DFT results

| Formula | Symmetry | Functional | Magnetic moment per atom [μB/atom] |
|---|---|---|---|
| hexagonal Pt$_{2}$InSb (platinum indium antimonide) | P$\bar{6}$m2, #187 | r2SCAN+rVV10 | 0.00 |
| orthorhombic Zr$_{3}$Fe$_{4}$Ge$_{4}$ (zirconium iron germanide) | Immm, #71 | DFT (r2SCAN) | 0.00 |